r2SCAN with HSE06 band edges gives Mo on Ga's site in luzonite Ga3AlAs4 (P-43m) (an ordered alloy, in the growth that favours it most, with chemical potentials relative to the elements of -0.36 eV for Mo and -0.65 eV for Ga) (remark: not checked against measurements) an energy of formation for net charge +2 with the electron chemical potential at the VBM of 2.08 eV, an energy of formation for net charge +1 with the electron chemical potential at the VBM of 1.55 eV, an energy of formation for net charge 0 with the electron chemical potential at the VBM of 2.47 eV, an energy of formation for net charge -1 with the electron chemical potential at the VBM of 3.91 eV, an energy of formation for net charge -2 with the electron chemical potential at the VBM of 6.09 eV and a defect formation energy with EF halfway between the VBM and CBM of 2.39 eV.

r2SCAN with HSE06 band edges + a hydrogenic model with r2SCAN's band mass predicts that gallium incorporated on the magnesium sublattice in MgZnO2 (magnesium zinc oxide) (#26) (an ordered alloy, in the growth that favours it most, with chemical potentials relative to the elements of -0.48 eV for Ga and -2.66 eV for Mg) (remark: the host itself is unstable; the chemical potentials are unsure; not checked against measurements) has an energy of formation for net charge 0 with the electron chemical potential at the VBM of 0.41 eV.